First-principles data

Compound	Symmetry	Case	Method	Remark	Result
reaction Ti(CH3CH(CH3)O)4* + H* → Ti(CH3CH(CH3)O)3* + CH3CH(CH3)OH* on Si-terminated C54-TiSi2(111) precovered with 13.2 H per nm²	-	supercell area of 1.82 nm²	RPBE//rev-vdW-DF2	the surface itself rearranges; the layer rearranges into a lower form than its reference; the layer has a lower arrangement that the search missed; the layer rearranges into a higher form than its reference, and a lower one may exist; the search may have missed a lower arrangement of the layer; may include a further rebuilding of the surface; the barrier may be too low, as DFT didn't follow the whole path	E_a relative to separately adsorbed reactants 1.81 eV
a-Ga-Zn-O (cation ratio Ga:Zn = 1:5)	-	O atom (bonded to 2 Ga and 1 Zn at 1.83 to 2.02 Å), quenched sample no. 4, free of defects	HSE06 on r2SCAN geometries	such values missed their lab check; a learned potential made the glass; the sign means little, as η is near 1	¹⁷O NMR quadrupolar coupling parameter C_Q -4.84 MHz
Sn–N bond cleavage in Sn(OH)3-NHSn(OH)3 (a cluster model of the oxidized tin nitride surface) by F⁻ in aqueous solution	-	3 extra explicit H2O, [etchant] = 1 M, incoming ligand coordinates to the metal first	LC-ωPBE-D3(BJ)/SMD//B3LYP-D4	this method missed its lab check; the change with temperature is unreliable; the metal has fewer neighbors than in many solids, so may react far more easily than its film; the metal may hold too few waters; ωB97M-V's barriers on metals are below measured ones; forms with a further bridge, which can be much lower, were left out	common logarithm of the transition-state theory (TST) rate per bond per second in 1 molar etchant at 80 °C 2.8
zinc blende gallium monoarsenide	F-43m	Si–C complex (Si_{Ga}–C_{As}), charge 0, atom: Si with 1 C at 1.90 Å and 3 As at 2.45 Å, part of the defect	r2SCAN meta-GGA	-	ground-state Bader charge of Si 1.57 e